{"formula": "P_Si defect near the polar-face SiO2/4H-SiC interface", "case": "2.3 Å into the amorphous SiO2 from interface 2, the C face, (000-1), of 4H-SiC against SiO2, at a site bonded to 1 C + 3 O", "xc": "TASK", "remark": "one site in one model; its depth differs with its charge; the same calculation in HSE06 missed its lab check", "effective correlation energy U (charge 0) [eV]": -2.07}